ZrTiCu (space group P4/mmm) by DFT-r2SCAN → calculated band gap 0.00 eV
Cs2YGaBr6 (space group P21/c) by r²SCAN+rVV10 → calculated band gap 3.41 eV
(C6H10O4N2)Cl2 (space group P-1) by r²SCAN+rVV10 → calculated band gap 3.52 eV
RbLuBeS3 (space group Cmcm) by DFT-HSE06 → calculated band gap 3.61 eV
Pd8AuP2 (space group C2/m) by DFT-r2SCAN → calculated band gap 0.00 eV
Ba2VBr6 (space group P21/c) by DFT-HSE06 → calculated band gap 4.27 eV
Bi2ScIrO8 (space group Cmmm) by DFT-r2SCAN → calculated band gap 0.00 eV
NaClF5 (space group Cmcm) by DFT-HSE06 → calculated band gap 0.00 eV
K2LiAgTe2 (space group Ibam) by DFT-HSE06 → calculated band gap 2.40 eV
Si2SeS3 (space group Cm) by GW (G₀W₀@r²SCAN) → calculated band gap 4.51 eV
K2Pt(SeO3)2 (space group C2/m) by r²SCAN+rVV10 → calculated band gap 2.24 eV
Bi2PdO4 (space group P4/ncc) by GW (G₀W₀@HSE06) → calculated band gap 1.80 eV
RbNpH2Cl8 (space group P-1) by DFT-HSE06 → calculated band gap 2.63 eV
C15H12ClN3O5 (space group P21) by DFT-HSE06 → calculated band gap 2.38 eV
Tl2AgPSe4 (space group I-4) by DFT-HSE06 → calculated band gap 1.76 eV
Zr9V4S (space group Cmcm) by DFT-r2SCAN → calculated band gap 0.00 eV